| Crystal | Space group | Case | Functional | Result |
|---|---|---|---|---|
| yttrium gallium arsenide (Y₄GaAs₅) | Imm2, No. 44 | - | GGA-PBEsol | total (electronic + ionic) dielectric constant 12.8 |
| barium chloride (BaCl₄) | P1̄, No. 2 | - | GGA-PBEsol | bulk modulus B0 18 GPa |
| BeZn₃Se₂Te₂ | Pmm2, No. 25 | at 1.5 GPa | r²SCAN-L | average volume per atom 23.6 Å^3/atom |
| ScCd₂ intermetallic | P6/mmm, No. 191 | on the lattice of ScZn2 | r²SCAN | density of states within about 0.2 eV of the Fermi energy 0.629 states/eV per atom; mean Fermi velocity ⟨vF⟩ 5.011 10⁵ m/s |
| barium strontium zinc fluoride (BaSrZnF₆) | Imm2, No. 44 | - | GAM | me* 0.55 m_e |
| tungsten ruthenium nitride (W₂RuN) | P6̄m2, No. 187 | - | MS-PBEl | heat of formation 0.01 eV per atom |
| ordered Ge₀.₁₂₅Si₀.₈₇₅ | Pmm2, No. 25 | +2% uniaxial strain along [001] | Tersoff (force field) | energy difference ΔE with respect to the unstrained lattice 2.393 meV per atom; σ (uniaxial, tension positive) 1.908 GPa |
| Be₂GeTiP₄ | I4̄, No. 82 | on the lattice of Be2GeSiP4 | HSE | avg. NN distance rNN 2.179 Å; average Ti-site bond length (4 nearest neighbors) 2.352 Å |
| ordered Ga₀.₅Al₀.₅BSb₂ | Amm2, No. 38 | - | HSE | min. optical phonon freq. at Γ (imag. as negative) 57.88 cm^-1 |
| AgSc₂AsSe₂ | I4̄m2, No. 119 | +3% uniaxial strain along [100], other dimensions held | vdW-DF3-opt2 | energy difference ΔE with respect to the unstrained lattice 5.238 meV per atom; σ (uniaxial, tension positive) 2.049 GPa |
| Nb2S | P4/nmm | +3% uniaxial strain along [110] | r²SCAN+D3(BJ) | cell length a 3.371 Å; lattice parameter c 9.056 Å; density 7.036 g/cc; avg. NN distance rNN 2.541 Å; shortest Nb–neighbor distance in the first coordination shell 2.501 Å; distance from Nb to its farthest first-shell neighbor 3.371 Å |
| tin silicide (Sn₅Si) | P6̄2m, No. 189 | - | HSE | heat of formation 0.35 eV per atom |